Calculated properties

Q: What does r2SCAN+rVV10 give for CdPb2O2At2 in C2/m?
A: The electron occupation of the 4d subshell per cadmium atom is 9.9, the occupied Cd 4d band center relative to the valence band maximum is -7.86 eV, the electron occupation of the 6s subshell per lead atom is 1.8, the occupied Pb 6s band center relative to the valence band maximum is -6.35 eV, the electron occupation of the 6p subshell per lead atom is 1.2 and the occupied Pb 6p band center relative to the valence band maximum is -2.75 eV.

Q: What does r2SCAN give for Co2Pd in No. 227?
A: The Bader partial charge averaged over Co sites is 0.17 e and the Bader partial charge averaged over Pd sites is -0.34 e.

Task: estimate the r2SCAN+rVV10 shifted to the HSE06 gap result for Pa2IBr8 in No. 12.
Answer: n at 589 nm along the indicatrix axis 31° from the crystallographic c axis 1.81, n (λ = 589 nm, E at 22° to a) 2.05 and b-axis refractive index at 589 nm 2.16

Task: estimate the r2SCAN result for BaBiF6 in No. 166.
Answer: average atomic basin volume of barium from Bader analysis 23.9 Å^3, average atomic basin volume of bismuth from Bader analysis 15.0 Å^3 and average atomic basin volume of fluorine from Bader analysis 15.4 Å^3

Q: What does r2SCAN give for HoNiGe3 in No. 65?
A: The bare conduction-electron plasma energy Ep is 4.22 eV, the unscreened plasma energy (minimum over polarisation directions) is 2.55 eV, the lowest plasmon energy is 16.70 eV, the solar absorptance αs (opaque) is 44 %, the VLT (10 nm film) is 21 % and the spectral width of the hyperbolic regime is 0.00 eV.

Task: estimate the r2SCAN result for Ba2CuZnO2Se2 in No. 156.
Answer: closest Cu–O contact distance 1.89 Å, closest Zn–O contact distance 1.89 Å, closest Cu–Se contact distance 2.50 Å, closest Ba–O contact distance 2.53 Å and closest Zn–Se contact distance 2.55 Å

Q: What does r2SCAN+U give for CuZnPtO4 in No. 74?
A: The calculated smallest direct gap is 1.54 eV and the calculated band gap with SOC is 1.56 eV.

Task: estimate the r2SCAN result for BaSrNH in No. 160.
Answer: average volume per atom 21.8 Å³ per atom

Task: estimate the r2SCAN result for GaSb3(PO4)6 in No. 146.
Answer: stiffness coefficient c11 139 GPa, stiffness coefficient c12 18.3 GPa, stiffness coefficient c13 53.6 GPa, stiffness coefficient c33 120 GPa, stiffness coefficient c44 59.1 GPa and stiffness coefficient c14 -8.1 GPa

Q: What does r2SCAN give for ScHfFeCo in No. 216?
A: The normalized volume derivative of the magnetic moment, (V/M)(dM/dV) is 3.00 and the K is 123 GPa.

Q: What does r2SCAN give for Ti5CuSn3 in No. 193?
A: The magnetisation μ0M is 0.17 T and the degree of spin polarisation at the Fermi energy is -9 %.

Task: estimate the r2SCAN shifted to the HSE06 gap result for ordered Rb0.5K0.5O3 in No. 12.
Answer: static refractive index n(0) 2.05, high-frequency dielectric constant 4.21, Δn(λ → ∞) 0.240, birefringence at a wavelength of 589 nm 2.670, photon energy at which the direct absorption coefficient reaches 1 μm⁻¹ 1.40 eV and calculated absorption onset energy minus bandgap 0.03 eV

Q: What does r2SCAN+rVV10 give for Na2AmSe3 in No. 12?
A: The on-site magnetic moment m_Am is 5.70 Bohr magnetons.

Task: estimate the r2SCAN+rVV10 result for the Mössbauer hyperfine parameters of 119Sn in YInSn2Cl8 in No. 2.
Answer: Sn Mössbauer shift δ (w.r.t. CaSnO3 or SnO2) 3.96 mm/s, quadrupole splitting ΔEQ of Sn 1.17 mm/s, EFG tensor eigenvalue Vzz for Sn -14.1 ×10²¹ V/m² and EFG asymmetry parameter η at the Sn site 0.19

Task: estimate the r2SCAN+SOC result for SrGaSbO in No. 186.
Answer: spin splitting of the valence band 0.00 meV, conduction-band spin splitting 0.00 meV and CB spin-splitting coefficient α 0.07 eV Å

Q: What does r2SCAN give for K2CdPH in No. 11?
A: The hole mass along the b-axis is 0.21 m_0 and the effective mass of holes in the c direction is 16 m_0.

Q: What does r2SCAN give for CuAuNb2S4 in No. 164?
A: The valence-band separation Ev1 − Ev2 is 0.00 eV.

Task: estimate the r2SCAN result for CaCu4Au8 in I4/mmm.
Answer: mean imaginary part of the interband dielectric function from 800 to 2500 nm 56

Q: What does r2SCAN+rVV10 shifted to the HSE06 gap give for CsZnUTe3 in No. 63?
A: The static refractive index n(0) is 2.56, the high-frequency dielectric constant is 6.54, the real part of the complex refractive index at 589 nm is 2.67, the Δn(λ → ∞) is 0.373, the birefringence at a wavelength of 589 nm is 1.095 and the photon energy at which the direct absorption coefficient reaches 1 μm⁻¹ is 1.29 eV.

Q: What does r2SCAN+rVV10 give for Ba2InBiO in No. 11?
A: The average atomic basin volume of barium from Bader analysis is 30.3 Å^3, the average atomic basin volume of indium from Bader analysis is 34.1 Å^3, the average atomic basin volume of bismuth from Bader analysis is 51.2 Å^3 and the average atomic basin volume of oxygen from Bader analysis is 18.2 Å^3.

Task: estimate the r2SCAN+U result for Cu2Mn3V(PO4)6 in No. 1.
Answer: hole effective mass mh* at 3° from [010] 30 m_0

Q: What does r2SCAN give for CaAu3In2 in No. 191?
A: The calculated band gap with SOC is 0.00 eV.

Task: estimate the r2SCAN result for Ba4Sr3Ca in C2/m.
Answer: Bader partial charge averaged over Ba sites 0.27 e, Bader partial charge averaged over Sr sites -0.01 e and Bader partial charge averaged over Ca sites -1.04 e

Task: estimate the r2SCAN result for Pt3GaB in No. 11.
Answer: real part of the dielectric function at 633 nm 1.8 and imaginary dielectric function ε2(633 nm) 19